Computed values

- a free-standing (100) film of 8 cation layers cut from polar orthorhombic (Pca21) Hf0.5Zr0.5O2, polar axis c, Hf and Zr in alternate planes, with 2 × (O replaced by 2 F) on each face per 26 Å² cell: r2SCAN+rVV10 (remark: not checked against measurements) mean QTAIM charge of the cations in cation plane 1 from the surface at the positive end of the polarization 2.76 e, mean QTAIM charge of the cations in cation plane 2 from the surface at the positive end of the polarization 2.67 e, mean QTAIM charge of the cations in cation plane 3 from the surface at the positive end of the polarization 2.67 e, mean QTAIM charge of the cations in cation plane 4 from the surface at the positive end of the polarization 2.67 e, mean QTAIM charge of the cations in cation plane 5 from the surface at the positive end of the polarization 2.67 e, mean QTAIM charge of the cations in cation plane 6 from the surface at the positive end of the polarization 2.67 e
- substrate-free HfO2 film 6 cation layers thick, cut parallel to the (010) plane of the monoclinic P21/c crystal, 2 added O (peroxo) per side per 26 Å² cell: r2SCAN+rVV10 (remark: not checked against measurements) mean cation q_Bader (cation layer 1 from the surface, two-face average) 2.63 e, mean cation q_Bader (cation layer 2 from the surface, two-face average) 2.65 e, mean cation q_Bader (cation layer 3 from the surface, two-face average) 2.65 e
- a free-standing (100) film of 6 cation layers cut from monoclinic (P21/c) ZrO2, in-plane lattice relaxed, with areas as cut, bare: r2SCAN+rVV10 (remark: not checked against measurements) mean cation q_Bader (cation layer 1 from the surface, two-face average) 2.58 e, mean cation q_Bader (cation layer 2 from the surface, two-face average) 2.66 e, mean cation q_Bader (cation layer 3 from the surface, two-face average) 2.67 e